BaPbZr2O6 in Pmm2 was studied in HSE06@PBE, where its computed band gap equals 4.8 eV.
ZnNb2Se6 in P42/mnm was studied in PBEsol (remark: doubtful: it includes the strain energy of another functional's geometry), where its formation energy equals -0.5 eV per atom.